(100) Ba2Mn3As2O2 surface in I4/mmm, no. 139, 5.9 Å thin film by HSE06 (remark: not the ground state) → total magnetic moment per atom 1.4 μB/atom